Simulation summary

Compound	Space group	Case	Theory	Remark	Result
Y2IrAl3	P63/mmc	La substituting for Y, 1 in 12	MS-B86bl	-	electronic DOS in a window of about ±0.4 eV centered on the Fermi energy 0.531 states/eV per atom
CsMgBr3	P63/mmc	neutral Br interstitial, 30-atom cell	GAM	-	theoretical largest spacing between adjacent energy levels near the Fermi level 2.508 eV; theoretical energy separation between the highest filled and lowest empty states 0.588 eV
SnRu5Ti4	No. 123	(110) slab, slab thickness = 8.7 Å	HISS	-	theoretical E_g 0.00 eV
CuGd	No. 221	(110) slab, slab thickness = 7.3 Å	HSEsol	-	theoretical E_g 0.00 eV
CsLi3Ta3NbS12	R-3	-	DFT-PBEsol	-	volume 19.4 Å³ per atom
Ru2MgCaO6	No. 149	-	DFT-r2SCAN	not the ground state	electronic DOS in a window of about ±0.4 eV centered on the Fermi energy 0.399 states/eV per atom; spin polarization ratio near the Fermi energy -16.29 %; largest atomic spin magnetic moment 0.959 μB
Al3GaCu4Y2	No. 115	Si replacing Ga, on 1 of 4 sublattice sites	DFT-PBEsol	-	energy of substitution -0.29 eV
IrCo4Cu3Al8	Pmm2	Li substituting for Cu (next to 8 Al, 5 Cu and 1 Ir), 1 in 6	DFT-PBEsol	-	energy of substitution 0.08 eV